Simulation summary

Within r2SCAN + Boltzmann transport with a constant relaxation time, trigonal BaSi2 (space group P-3m1) (r2SCAN structure) (remark: this method missed its lab check on Hall coefficients for a constant mean free path) is found to have an ordinary weak-field Hall coefficient at 295 K (negative if electron-like) (field along a) of -5.53 ×10⁻¹⁰ m³/C, an ordinary weak-field Hall coefficient at 295 K (negative if electron-like) (field along c) of -7.37 ×10⁻¹⁰ m³/C and an ordinary weak-field Hall coefficient at 295 K (negative if electron-like) (averaged over directions) of -6.14 ×10⁻¹⁰ m³/C.
cementite-type Pd3P (r2SCAN-relaxed structure, c < a < b) was studied in PBEsol + Boltzmann transport with a constant relaxation time (remark: the same calculation in r2SCAN missed its lab check on Hall coefficients for a constant mean free path), where its ordinary weak-field Hall coefficient at 295 K (negative if electron-like) (field along a) equals 0.617 ×10⁻¹⁰ m³/C, its ordinary weak-field Hall coefficient at 295 K (negative if electron-like) (field along b) equals -1.17 ×10⁻¹⁰ m³/C, its ordinary weak-field Hall coefficient at 295 K (negative if electron-like) (field along c) equals -1.68 ×10⁻¹⁰ m³/C and its ordinary weak-field Hall coefficient at 295 K (negative if electron-like) (averaged over directions) equals -0.742 ×10⁻¹⁰ m³/C.
rhombohedral Pd15P2 (space group R-3) (r2SCAN lattice parameters and atomic positions) was studied in r2SCAN+SOC + Boltzmann transport with a constant mean free path (remark: the same calculation in r2SCAN missed its lab check; the mean Hall coefficient's sign depends on the scattering that is assumed), where its ordinary weak-field Hall coefficient at 295 K (negative if electron-like) (field along a) equals 0.617 ×10⁻¹⁰ m³/C, its ordinary weak-field Hall coefficient at 295 K (negative if electron-like) (field along c) equals -1.49 ×10⁻¹⁰ m³/C and its ordinary weak-field Hall coefficient at 295 K (negative if electron-like) (averaged over directions) equals -0.086 ×10⁻¹⁰ m³/C.
Within r2SCAN + Boltzmann transport with a constant mean free path, YB2C2 (space group P4/mbm) (r2SCAN structure) (remark: this method missed its lab check) is found to have an ordinary weak-field Hall coefficient at 295 K (negative if electron-like) (field along a) of -3.13 ×10⁻¹⁰ m³/C, an ordinary weak-field Hall coefficient at 295 K (negative if electron-like) (field along c) of -1.60 ×10⁻¹⁰ m³/C and an ordinary weak-field Hall coefficient at 295 K (negative if electron-like) (averaged over directions) of -2.62 ×10⁻¹⁰ m³/C.
Within HSE06 + Boltzmann transport with a constant mean free path, L12 AuCu3 (space group Pm-3m) (r2SCAN lattice parameters and atomic positions) (remark: the same calculation in r2SCAN missed its lab check; the mean Hall coefficient's sign depends on the scattering that is assumed) is found to have an ordinary weak-field Hall coefficient at 295 K (negative if electron-like) of 0.011 ×10⁻¹⁰ m³/C.
hexagonal Pd2Si (r2SCAN lattice parameters and atomic positions) was studied in LAK + Boltzmann transport with a constant relaxation time (remark: the same calculation in r2SCAN missed its lab check on Hall coefficients for a constant mean free path; the mean Hall coefficient's sign depends on the scattering that is assumed), where its ordinary weak-field Hall coefficient at 295 K (negative if electron-like) (field along a) equals 2.46 ×10⁻¹⁰ m³/C, its ordinary weak-field Hall coefficient at 295 K (negative if electron-like) (field along c) equals -6.50 ×10⁻¹⁰ m³/C and its ordinary weak-field Hall coefficient at 295 K (negative if electron-like) (averaged over directions) equals -0.528 ×10⁻¹⁰ m³/C.
Within HSE06 + Boltzmann transport with a constant mean free path, tetragonal Sn2Cu2La (space group P4/nmm) (r2SCAN lattice parameters and atomic positions) (remark: the same calculation in r2SCAN missed its lab check) is found to have an ordinary weak-field Hall coefficient at 295 K (negative if electron-like) (field along a) of 5.38 ×10⁻¹⁰ m³/C, an ordinary weak-field Hall coefficient at 295 K (negative if electron-like) (field along c) of 4.77 ×10⁻¹⁰ m³/C and an ordinary weak-field Hall coefficient at 295 K (negative if electron-like) (averaged over directions) of 5.18 ×10⁻¹⁰ m³/C.
Within HSE06 + Boltzmann transport with a constant mean free path, hexagonal CuSr (space group P6_3/mmc) (r2SCAN lattice parameters and atomic positions) (remark: the same calculation in r2SCAN missed its lab check; without dispersion, so weakly bound layers or chains may lie too far apart) is found to have an ordinary weak-field Hall coefficient at 295 K (negative if electron-like) (field along a) of -3.80 ×10⁻¹⁰ m³/C, an ordinary weak-field Hall coefficient at 295 K (negative if electron-like) (field along c) of 2.20 ×10⁻¹⁰ m³/C and an ordinary weak-field Hall coefficient at 295 K (negative if electron-like) (averaged over directions) of -1.80 ×10⁻¹⁰ m³/C.
Within r2SCAN + Boltzmann transport with a constant mean free path, trigonal Al2YGe2 (space group P-3m1) (r2SCAN lattice parameters and atomic positions) (remark: this method missed its lab check; so anisotropic that a polycrystal's value can lie far from the mean) is found to have an ordinary weak-field Hall coefficient at 295 K (negative if electron-like) (field along a) of -7.38 ×10⁻¹⁰ m³/C, an ordinary weak-field Hall coefficient at 295 K (negative if electron-like) (field along c) of -1.33 ×10⁻¹⁰ m³/C and an ordinary weak-field Hall coefficient at 295 K (negative if electron-like) (averaged over directions) of -5.36 ×10⁻¹⁰ m³/C.
Within r2SCAN+SOC + Boltzmann transport with a constant mean free path, LaRh2Ge2 (space group I4/mmm) (r2SCAN structure) (remark: the same calculation in r2SCAN missed its lab check; a component's sign depends on the scattering that is assumed; so anisotropic that a polycrystal's value can lie far from the mean) is found to have an ordinary weak-field Hall coefficient at 295 K (negative if electron-like) (field along a) of 3.34 ×10⁻¹⁰ m³/C, an ordinary weak-field Hall coefficient at 295 K (negative if electron-like) (field along c) of -5.01 ×10⁻¹⁰ m³/C and an ordinary weak-field Hall coefficient at 295 K (negative if electron-like) (averaged over directions) of 0.556 ×10⁻¹⁰ m³/C.
tetragonal Zn2BaSi2 (space group I4/mmm) (r2SCAN lattice parameters and atomic positions) was studied in HSE06 + Boltzmann transport with a constant mean free path (remark: the same calculation in r2SCAN missed its lab check; a component's sign depends on the scattering that is assumed), where its ordinary weak-field Hall coefficient at 295 K (negative if electron-like) (field along a) equals 7.76 ×10⁻¹⁰ m³/C, its ordinary weak-field Hall coefficient at 295 K (negative if electron-like) (field along c) equals 4.04 ×10⁻¹⁰ m³/C and its ordinary weak-field Hall coefficient at 295 K (negative if electron-like) (averaged over directions) equals 6.52 ×10⁻¹⁰ m³/C.
Within HSE06 + Boltzmann transport with a constant relaxation time, hexagonal Laves phase Os2Sc (r2SCAN lattice parameters and atomic positions) (remark: the same calculation in r2SCAN missed its lab check on Hall coefficients for a constant mean free path; a component's sign depends on the scattering that is assumed; so anisotropic that a polycrystal's value can lie far from the mean) is found to have an ordinary weak-field Hall coefficient at 295 K (negative if electron-like) (field along a) of 0.325 ×10⁻¹⁰ m³/C, an ordinary weak-field Hall coefficient at 295 K (negative if electron-like) (field along c) of 1.06 ×10⁻¹⁰ m³/C and an ordinary weak-field Hall coefficient at 295 K (negative if electron-like) (averaged over directions) of 0.569 ×10⁻¹⁰ m³/C.
tetragonal Sr3Li2 (space group P4_2/mnm) (r2SCAN lattice parameters and atomic positions) was studied in LAK + Boltzmann transport with a constant mean free path (remark: the same calculation in r2SCAN missed its lab check; the structure isn't fully relaxed; the mean Hall coefficient's sign depends on the scattering that is assumed), where its ordinary weak-field Hall coefficient at 295 K (negative if electron-like) (field along a) equals 9.22 ×10⁻¹⁰ m³/C, its ordinary weak-field Hall coefficient at 295 K (negative if electron-like) (field along c) equals -11.7 ×10⁻¹⁰ m³/C and its ordinary weak-field Hall coefficient at 295 K (negative if electron-like) (averaged over directions) equals 2.24 ×10⁻¹⁰ m³/C.
Within HSE06 + Boltzmann transport with a constant relaxation time, Li2CdSn (space group Fm-3m) (r2SCAN structure) (remark: the same calculation in r2SCAN missed its lab check on Hall coefficients for a constant mean free path; the lattice has imaginary phonons at 295 K in one or more functionals; the mean Hall coefficient's sign depends on the scattering that is assumed) is found to have an ordinary weak-field Hall coefficient at 295 K (negative if electron-like) of -0.724 ×10⁻¹⁰ m³/C.
orthorhombic NiLuSi2 (space group Cmcm) (r2SCAN-optimized geometry with lattice parameters a < c < b) was studied in HSE06 + Boltzmann transport with a constant mean free path (remark: the same calculation in r2SCAN missed its lab check; a component's sign depends on the scattering that is assumed), where its ordinary weak-field Hall coefficient at 295 K (negative if electron-like) (field along a) equals 4.21 ×10⁻¹⁰ m³/C, its ordinary weak-field Hall coefficient at 295 K (negative if electron-like) (field along b) equals 0.907 ×10⁻¹⁰ m³/C, its ordinary weak-field Hall coefficient at 295 K (negative if electron-like) (field along c) equals 0.378 ×10⁻¹⁰ m³/C and its ordinary weak-field Hall coefficient at 295 K (negative if electron-like) (averaged over directions) equals 1.83 ×10⁻¹⁰ m³/C.
Within r2SCAN+SOC + Boltzmann transport with a constant relaxation time, hexagonal CuLi2As (space group P6_3/mmc) (r2SCAN lattice parameters and atomic positions) (remark: the same calculation in r2SCAN missed its lab check on Hall coefficients for a constant mean free path; so anisotropic that a polycrystal's value can lie far from the mean) is found to have an ordinary weak-field Hall coefficient at 295 K (negative if electron-like) (field along a) of -50.0 ×10⁻¹⁰ m³/C, an ordinary weak-field Hall coefficient at 295 K (negative if electron-like) (field along c) of 18.2 ×10⁻¹⁰ m³/C and an ordinary weak-field Hall coefficient at 295 K (negative if electron-like) (averaged over directions) of -27.3 ×10⁻¹⁰ m³/C.